First-principles data

rhombohedral ThGdAs2 in #166 by r²SCAN+rVV10 → DOS at the Fermi level 0.38 per eV per atom